Computed values

[HSE] triclinic LaBi7Ti6O24 (P1): volume = 13 Å³/atom
[r2SCAN+rVV10] Ga4SnAs2Se (I-42m): shear modulus = 36 GPa, Young's modulus = 90 GPa
[r²SCAN] tetragonal Zr4NiP (P4/mcc): spread of the superconducting gap over the Fermi surface in r2SCAN, with any correction for spin-orbit coupling = 50 %, London penetration depth without defects in r2SCAN, with any correction for spin-orbit coupling = 91 nm, coherence length without defects in r2SCAN, with any correction for spin-orbit coupling = 92 nm, product of λ and the phonons' mean square energy in r2SCAN, with any correction for spin-orbit coupling = 201 meV², logarithmic mean energy of the phonons that couple = 15.9 meV
[a fit to the RPA's screening (on r2SCAN's bands)] B3 BeSe: inverse range of the screening = 1.26 Å⁻¹